Computed values

* Sr₃Co₂O₄Cl₂, film with its surfaces parallel to the (101) planes, thickness t ≈ 8 Å: PBEsol+DMFT largest persistent d-electron local moment in the paramagnet 2.862 μ_B, maximum equal-time d-shell moment 2.898 μ_B
* VPt₂Se₆ (space group P3̄1m), In(Pt) center, 25% In doping: PBEsol+DMFT largest persistent d-electron local moment in the paramagnet 1.699 μ_B, maximum equal-time d-shell moment 2.297 μ_B
* Mg₂Rh₆C (space group Fm3̄m): PBEsol+DMFT largest persistent d-electron local moment in the paramagnet 0.078 μ_B, maximum equal-time d-shell moment 1.233 μ_B, effective mass enhancement 1.167
* Ti₃VAl₂C₂ (space group P3̄m1), P(C) center (site 3 of 3), 25% P doping: PBEsol+DMFT largest persistent d-electron local moment in the paramagnet 0.218 μ_B, maximum equal-time d-shell moment 1.816 μ_B
* nickel dichloride (NiCl₂) (space group P6₃mc), Te(Cl) center (site 2 of 2), substituted fraction x = 1/16: PBEsol+DMFT largest persistent d-electron local moment in the paramagnet 1.882 μ_B, maximum equal-time d-shell moment 1.915 μ_B
* BaCdCu₄O₆ (space group C2/m): PBEsol+DMFT largest persistent d-electron local moment in the paramagnet 0.793 μ_B, maximum equal-time d-shell moment 0.921 μ_B
* HfTiV₂Se₈ (space group C2/m), two-dimensional crystal, 2-layer slab: PBEsol+DMFT largest persistent d-electron local moment in the paramagnet 1.018 μ_B, maximum equal-time d-shell moment 2.003 μ_B, effective mass enhancement 1.851
* Cu₂Al₅, film with its surfaces parallel to the (101) planes, approx. thickness 8 Å, Co instead of the outermost Cu: PBEsol+DMFT largest persistent d-electron local moment in the paramagnet 0.725 μ_B, maximum equal-time d-shell moment 1.495 μ_B, effective mass enhancement 1.647
* Mg₄IrNiIn₂ (space group P6̄m2): PBEsol+DMFT largest persistent d-electron local moment in the paramagnet 0.035 μ_B, maximum equal-time d-shell moment 0.903 μ_B
* (101̄0)-oriented FeCoSi surface (space group P6̄2m), 10.1 Å thick layer: PBEsol+DMFT largest persistent d-electron local moment in the paramagnet 2.013 μ_B, maximum equal-time d-shell moment 2.394 μ_B, effective mass enhancement 3.470
* RbK2Mn2F7 (space group I4/mmm), Ga substituting for Mn, 1 in 4: PBEsol+DMFT (remark: not the ground state) largest persistent d-electron local moment in the paramagnet 4.912 μ_B, maximum equal-time d-shell moment 4.920 μ_B
* CuInCr4S8 (space group F-43m), Cl substituting for S (next to 3 Cr and 1 In), 1 in 16: PBEsol+DMFT largest persistent d-electron local moment in the paramagnet 3.519 μ_B, maximum equal-time d-shell moment 3.689 μ_B
* VAu₈ (space group I4/mmm): PBEsol+DMFT (remark: not the ground state) largest persistent d-electron local moment in the paramagnet 3.216 μ_B, maximum equal-time d-shell moment 3.401 μ_B
* MoPt₂ (space group Immm): PBEsol+DMFT largest persistent d-electron local moment in the paramagnet 0.134 μ_B, maximum equal-time d-shell moment 1.786 μ_B, effective mass enhancement 1.077
* Ti6NO2 (space group P-31m), neutral B interstitial, 27-atom cell: PBEsol+DMFT largest persistent d-electron local moment in the paramagnet 0.099 μ_B, maximum equal-time d-shell moment 1.579 μ_B
* T′-lanthanum cuprate (space group I4/mmm): PBEsol+DMFT largest persistent d-electron local moment in the paramagnet 0.153 μ_B, maximum equal-time d-shell moment 0.729 μ_B
* CoPtSe4 (space group P2/m), sheet, 3 layers: PBEsol+DMFT largest persistent d-electron local moment in the paramagnet 0.173 μ_B, maximum equal-time d-shell moment 1.343 μ_B, effective mass enhancement 1.104
* (1 0 0)-oriented LuCo₂Ge₂ surface (space group I4/mmm), 3.9 Å thick layer: PBEsol+DMFT largest persistent d-electron local moment in the paramagnet 0.322 μ_B, maximum equal-time d-shell moment 1.425 μ_B, effective mass enhancement 1.460
* Fe₃Ge (space group Fm3̄m), Pt(Fe) center (next to 8 Fe), 16.7% Pt doping: PBEsol+DMFT largest persistent d-electron local moment in the paramagnet 1.543 μ_B, maximum equal-time d-shell moment 2.223 μ_B
* Pt4NiAl5 (space group Cmmm): PBEsol+DMFT largest persistent d-electron local moment in the paramagnet 0.042 μ_B, maximum equal-time d-shell moment 0.927 μ_B, effective mass enhancement 1.040
* Y₂FeIr₄P₃ (space group P4̄m2), Ni(Fe) center, substituted fraction x = 1/4: PBEsol+DMFT largest persistent d-electron local moment in the paramagnet 2.244 μ_B, maximum equal-time d-shell moment 2.539 μ_B
* Nb₂Mn₃Al (space group P6₃/mmc), Hf(Nb) center, substituted fraction x = 1/12: PBEsol+DMFT largest persistent d-electron local moment in the paramagnet 0.889 μ_B, maximum equal-time d-shell moment 2.174 μ_B
* iron indium selenide (FeIn₂Se₄) (space group I4̄2m), (1 0 1) facet, 5.1 Å thick layer: PBEsol+DMFT largest persistent d-electron local moment in the paramagnet 3.814 μ_B, maximum equal-time d-shell moment 3.856 μ_B
* SrNi₄SbAs₂ (space group P4/mmm): PBEsol+DMFT largest persistent d-electron local moment in the paramagnet 0.105 μ_B, maximum equal-time d-shell moment 0.994 μ_B
* Zr₂RuGa₃ (space group P6₃/mmc), V(Zr)⁰ center, simulation box of 36 atoms: PBEsol+DMFT largest persistent d-electron local moment in the paramagnet 0.098 μ_B, maximum equal-time d-shell moment 1.501 μ_B
* Mn₂₃C₆ (space group Fm3̄m), Ge(C) center, substituted fraction x = 1/6: PBEsol+DMFT largest persistent d-electron local moment in the paramagnet 1.565 μ_B, maximum equal-time d-shell moment 2.528 μ_B
* Cd₂MnSbO₆ (space group C2/m), Zn(Cd) center, substituted fraction x = 1/8: PBEsol+DMFT (remark: not the ground state) largest persistent d-electron local moment in the paramagnet 3.910 μ_B, maximum equal-time d-shell moment 3.987 μ_B
* Fe₁₃Ge₃ (space group Pm3̄m), Pd(Ge) center, substituted fraction x = 1/6: PBEsol+DMFT largest persistent d-electron local moment in the paramagnet 2.427 μ_B, maximum equal-time d-shell moment 2.663 μ_B
* RuCu₄Au₄ (space group I4/mmm): PBEsol+DMFT largest persistent d-electron local moment in the paramagnet 0.653 μ_B, maximum equal-time d-shell moment 1.592 μ_B, effective mass enhancement 1.359
* La₂NiGaO₆ (space group C2/m), V(Ga)⁰ center, simulation box of 40 atoms: PBEsol+DMFT largest persistent d-electron local moment in the paramagnet 0.355 μ_B, maximum equal-time d-shell moment 1.212 μ_B
* Ca4Al5NiO13 (space group P1), far pair: PBEsol+DMFT largest persistent d-electron local moment in the paramagnet 2.686 μ_B, maximum equal-time d-shell moment 2.733 μ_B
* CrSb3Se4S4 (space group C2/m): PBEsol+DMFT largest persistent d-electron local moment in the paramagnet 2.635 μ_B, maximum equal-time d-shell moment 3.007 μ_B